{"formula": "ordered Hf₀.₅Zr₀.₅O₂", "sg": "Pc, No. 7", "case": "vacancy–Si defect pair (VO–SiHf), on the O sublattice with 2 Hf and 1 Zr neighbours, average bond length 2.11 Å, total magnetization 0 μB for q = 0 and 1 μB for q = -1, in a metastable structure at q = -1", "xc": "HISS", "remark": "it has rearranged away from the named sites; such values missed their lab check", "lattice relaxation energy in charge state 0, starting from the relaxed structure of charge state -1 [eV]": 0.97, "HR factor, q = 0, starting at the q = -1 geometry": 20, "effective phonon energy at charge 0, 0/-1 configuration coordinate [meV]": 41, "lattice relaxation energy in charge state -1, starting from the relaxed structure of charge state 0 [eV]": 0.91, "HR factor, q = -1, starting at the q = 0 geometry": 19, "effective phonon energy at charge -1, 0/-1 configuration coordinate [meV]": 41}
{"formula": "ZnO", "case": "Zn-site Pb (PbZn), spin-1/2 defect with charge +1 in a roughly C_3v configuration", "xc": "HSE06", "net spin magnetization summed over all O sites [electrons]": 0.76, "net spin magnetization summed over all Pb sites [electrons]": 0.22, "net spin magnetization summed over all Zn sites [electrons]": 0.02}
{"formula": "Os", "sg": "P6₃/mmc, No. 194", "case": "F at an interstitial site (Fᵢ), in equilibrium with F₂ at 1 bar, compound phases excluded", "xc": "r²SCAN+rVV10 on rescaled r²SCAN geometries", "remark": "not checked against measurements", "log₁₀ solubility of F (F/host atomic ratio) at 100 °C": -71.6, "log₁₀ solubility of F (F/host atomic ratio) at 400 °C": -41.7, "log₁₀ solubility of F (F/host atomic ratio) at 800 °C": -27.9}
{"formula": "fluorinated m-HfO₂(-111), F areal density 18.3 × 10¹⁴ cm⁻²", "case": "etch step *HfF4 + *O + HF(g) + HF(g) → *HfF4-F + *O-H + HF(g) (HF splitting its H-F bond over HfF4 and O, with a second HF as the proton's relay), 1.31 nm² cell, Hf site starting with 1.96, 1.98 and 2.22 Å bonds to O and 2.01, 2.05, 2.14 and 2.34 Å bonds to F", "xc": "HSE06-D3(BJ)//r²SCAN+rVV10", "remark": "not checked against measurements; a better way to the gas may need less; the product is barely a minimum; the surface is metastable, as it has a lower form", "energy of the desorbed gaseous product relative to its adsorbed state [eV]": 0.42}
{"formula": "fluorinated bixbyite In2O3(111), with 3.4 bridging F per nm²", "case": "etch step *InF + HF(g) → *InF-F + H (on 1 O) (HF splitting its H-F bond), at a site with one In that starts bonded to O at 2.15, O at 2.16, O at 2.20, O at 2.25, O at 2.27 and F at 2.28 Å, 1.78 nm² cell", "xc": "r²SCAN+rVV10", "remark": "not checked against measurements", "binding energy of the reactant to the surface (negative if bound) [eV]": -1.14, "reaction energy from separated reactants to product [eV]": -1.19}
{"formula": "In-Ga-Zn oxide (amorphous, 2:1:2 metal atomic ratio)", "case": "O vacancy with one H 3.3 Å away (charge 0; as H on metal; the missing O was bonded to 1 In, 1 Ga and 1 Zn; the metals nearest to the vacant site are In at 1.7 Å, Zn at 2.1 Å, In at 2.2 Å, Ga at 3.4 Å and In at 3.5 Å)", "xc": "HSE06 on r²SCAN geometries", "remark": "not checked against measurements; a learned potential made the glass; this form is never the stable one in HSE06", "rms EPR linewidth ΔB_rms (whole pattern, In, Ga and H hyperfine structure) [mT]": 441.0, "rms width of the whole ESR spectrum from In, Ga and H hyperfine coupling with the dominant nucleus omitted [mT]": 37.0, "spin-density participation ratio normalised to a cell of about 160 atoms": 0.036}
{"formula": "TiB₂", "sg": "P6/mmm, No. 191", "case": "C at an interstitial site (Cᵢ), additional low-energy C_i geometry, neighbours B ×2 and Ti ×3, nearest pristine-lattice B site at 1.61 Å", "xc": "PBEsol on rescaled r²SCAN geometries", "remark": "not checked against measurements", "E − E_min, E_min being r2SCAN's most stable C site (2 B neighbours, host B off its ideal sites), without zero-point correction [eV]": -0.09}
{"formula": "the reaction SiHCl3* → SiCl3* + H* on Si-terminated C54-TiSi2(111) precovered with 3.7 N(CH3)2 per nm²", "case": "1.36 nm² cell", "xc": "harmonic transition-state theory on RPBE//rev-vdW-DF2", "remark": "the barrier may be too high, as the path starts above the reactants' lowest state; the layer rearranges into a higher form than its reference, and a lower one may exist; DFT didn't follow the whole path; may be too fast, as any rise to the separated fragments isn't counted", "log₁₀ of the reaction probability per gas-surface collision at 300 °C, without blocking by the layer": -23.3}
{"formula": "sandwich of non-crystalline Al₂O₃ between molybdenum (110) slabs enriched in oxygen by 6.2 atoms per nm²", "case": "La on Mo's site (0.6 Å outside the electrode's outer plane; nearest its centre are La at 0.0 Å, O at 2.3 Å and O at 2.4 Å) in a stack", "xc": "PBEsol on r²SCAN geometries", "remark": "atoms' shifts narrowly missed their lab check; one small model of the interface; the stack has a lower, rebuilt form", "change in initial-state Mo 3d binding energy caused by the defect at one atom 3.4 Å from its centre [eV]": -0.12, "change in initial-state Mo 3d binding energy caused by the defect at one atom 3.5 Å from its centre [eV]": -0.02, "change in initial-state Mo 3d binding energy caused by the defect at one atom 3.6 Å from its centre [eV]": -0.02}
{"formula": "the aqueous cleavage of the Si-O bond of SiF3-OSiH3 (a cluster model of SiO2) by NH2OH (by its O)", "case": "3 further explicit waters, etchant at 1 mol/L, an alternative to the lowest path found, associative path", "xc": "ωB97M-V/C-PCM//B3LYP-D4", "remark": "this method missed its lab check", "largest free energy barrier at 25 °C measured from the reactants or any preceding minimum [kJ mol⁻¹]": 53.1}
{"formula": "aqueous-phase oxidation by H₂SO₅ of the Si-H bond in silicon modeled as a SiH₂(SiH₃)-H cluster", "case": "3 additional explicit water molecules, 1 M preassociated etchant, single-step oxidation", "xc": "DLPNO-CCSD(T)/CBS//B3LYP-D4 plus ωB97M-V/SMD solvation", "remark": "this method missed its lab check; B3LYP-D4 and ωB97M-V disagree, so the saddle may be misplaced", "largest free energy barrier at 25 °C measured from the reactants or any preceding minimum [kJ mol⁻¹]": 114.5, "base-10 logarithm of the per-bond Eyring rate in s⁻¹ at 25 °C and a pre-associated etchant concentration of 1 mol L⁻¹": -7.3}
{"formula": "Si", "case": "Li–vacancy defect pair (Liᵢ–V_{Si}), charge +1, spin 1, about C3v symmetry, nucleus: Si with 4 Si at 2.35 to 2.39 Å, 6.68 Å from the atom with the most spin, mean of 3 alike", "xc": "PBEsol on HSE06 geometries", "remark": "the isotropic part lacks core polarization", "²⁹Si isotropic hf coupling (Axx + Ayy + Azz)/3 [MHz]": 0.56, "anisotropic part b of the silicon-29 hyperfine interaction (where A∥ = a + 2b) [MHz]": 0.34}
{"formula": "Fe in place of Hf at the 180° domain wall on (010) in polar orthorhombic (Pca21) Hf0.5Zr0.5O2", "case": "with the tetragonal pattern reversed and the polar layers in register, which is locally Pbca, cations ordered in planes that alternate along c, charge -1, defect at (0, 0, 0) of the non-polar parent's cell, one defect per 53 Å² of wall, wall moving with oxygen crossing the cation plane", "xc": "PBEsol on r²SCAN+rVV10 geometries", "remark": "not checked against measurements", "activation energy for motion of an equal area of pristine domain wall [eV]": 0.729}
{"formula": "gas-phase reaction Ti(C5Me5)(OMe)3 → Ti(OMe)3 + C5Me5", "xc": "a collision-limit estimate on ωB97M(2)//PBE0-D3(BJ)", "remark": "not checked against measurements", "upper bound on log10(k∞/s⁻¹) at 200 °C": -12.7, "upper bound on log10(k∞/s⁻¹) at 300 °C": -6.8, "upper bound on log10(k∞/s⁻¹) at 400 °C": -2.7}
{"formula": "WO₃", "sg": "P2₁/c, No. 14", "case": "W-site Gd (GdW), best-case growth conditions for incorporation, μ_Gd = -8.69 eV and μ_W = -5.96 eV with the elemental standard states as zero", "xc": "r²SCAN with HSE06 band edges", "remark": "the guest's 4f shell is frozen; not checked against measurements", "E_form at the VBM (q = -1) [eV]": 7.02}
{"formula": "amorphous GaZnO_x (Ga/Zn = 5/1)", "case": "Ga atom (with a share of the trapped electrons; neighbours O at 1.90, 1.90 and 1.95 Å; nearest metal Ga at 2.56 Å; 1.46 Å from the defect) at an O vacancy with one H 2.9 Å away (charge -1; as H on metal; the missing O was bonded to 3 Ga; the metals nearest to the vacant site are Ga at 1.5 Å, Ga at 1.6 Å, Ga at 2.1 Å, Ga at 3.1 Å and Ga at 3.5 Å)", "xc": "LAK ΔSCF on r²SCAN geometries", "remark": "not checked against measurements; a learned potential made the glass; metals trap two of the electrons; without the cell's charged background, about 0.2 eV higher per unit of positive charge", "EB(Ga 2p) − ⟨EB(Ga 2p, defect-free film)⟩ [eV]": -0.37}
{"formula": "gaseous Co(acac)(C2H4)⁻", "case": "doublet, anion of: (acetylacetonato)(ethylene)cobalt", "xc": "r²SCAN-D4//ωB97X-D3(BJ)", "quartet-state electronic energy with respect to the doublet state [eV]": 0.27}
{"formula": "0.5 ML O(3-fold hollow)/Mo(110)-(2×1)", "case": "surface O atom (bonded to 3 Mo, and to Si of the adsorbate; 0.2 Å above the adsorbate-free surface's top heavy atom) beside reacted SiH2(NEt2)2 (split into C8H21N2Si (on O) and H (on Mo)), surface coverage 0.55 nm⁻²", "xc": "r²SCAN on r²SCAN+rVV10 geometries", "remark": "other products may be lower", "ground-state partial charge on O from Bader analysis [e]": -1.42, "O Bader charge (core-hole state, incl. hole charge) [e]": -0.91}
{"formula": "inward F diffusion at Ir(111)", "case": "fluorine at 1.7 atoms/nm², surface-to-subsurface, from the lowest-energy surface site to the lowest-energy site 2.15–4.3 Å deep", "xc": "BEEF-vdW + harmonic transition-state theory on rescaled rev-vdW-DF2 geometries and vibrations", "remark": "not checked against measurements; the saddle leads to a state with a displaced host atom", "base-10 logarithm of the rate constant in s⁻¹ at 200 °C": -56.0, "base-10 logarithm of the rate constant in s⁻¹ at 300 °C": -44.1, "base-10 logarithm of the rate constant in s⁻¹ at 400 °C": -35.7}
{"formula": "β-Si₃N₄(0001) with 6.0 surface NH₂ and 6.0 surface NH species per square nanometre", "case": "reaction N-H* + HfCl4 → N-HfCl3* + HCl (first ligand exchange), surface cell area 1.50 nm²", "xc": "transition-state theory on rev-vdW-DF2//r²SCAN+rVV10", "remark": "r2SCAN+rVV10 missed its lab check on barriers; a higher saddle may lie on the way; a lower path may exist; the products lie above the transition state", "log10[k(100 °C)/s⁻¹], starting from the adsorbed state": 1.9, "log10[k(200 °C)/s⁻¹], starting from the adsorbed state": 4.2, "log10[k(300 °C)/s⁻¹], starting from the adsorbed state": 5.8}
{"formula": "ferroelectric o-phase (Pca21) Hf₀.₅Zr₀.₅O₂ (111) layer between two grounded Ru (0001) contacts", "case": "6 cation planes thick, ordered alloy, hcp Ru strained to fit the film, abrupt single-domain model, polarization counted from cubic fluorite, with Hf in place of all the outermost cations at its top interface, polarized toward the top interface", "xc": "RPBE on r²SCAN+rVV10 geometries", "remark": "the same calculation in HSE06 missed its lab check", "electron SBH at the interface on the tail side of the polarization vector [eV]": 1.62, "electron barrier height for polarization directed toward the interface [eV]": 1.70, "p-type SBH (polarization away from the interface) [eV]": 2.50, "φBp at the interface where P points from the film into the electrode [eV]": 2.42}
{"formula": "bare TiN(100)", "case": "surface Ti atom (bonded to H and 5 N; 0.1 Å above the adsorbate-free surface's top heavy atom; one of 2 alike) beside the adsorbed product of the step H2 → H* + H* (H2 dissociates at a bond to H), coverage 0.86 per nm²", "xc": "PBEsol ΔSCF on r²SCAN+rVV10 geometries", "remark": "its lab check passed, but had no case like this; the product may have lower forms", "Ti 2p3/2 chemical shift referenced to the substrate's own Ti 2p3/2 line [eV]": 0.12}
{"formula": "isolated H adatom on Nb(110)", "xc": "PBEsol", "remark": "the same calculation in r2SCAN+rVV10 missed its lab check on barriers", "ΔE_hop, easy direction [eV]": 0.291}
{"formula": "the aqueous cleavage of the Si-N bond of Si(OSiH3)2(NH2)-NHSiH3 (a cluster model of silicon oxynitride) by HF with H3PO4", "case": "3 further explicit waters, etchant at 1 mol/L, its parts already together, associative path", "xc": "ωB97M-V/SMD//B3LYP-D4", "remark": "this method missed its lab check; probably overstates the barrier, as another protonated group would leave first; ωB97M-V's Si-N barriers are far below those from measured etch rates", "largest free energy barrier at 25 °C measured from the reactants or any preceding minimum [kJ mol⁻¹]": 71.3, "base-10 logarithm of the per-bond Eyring rate in s⁻¹ at 25 °C and a pre-associated etchant concentration of 1 mol L⁻¹": 0.3}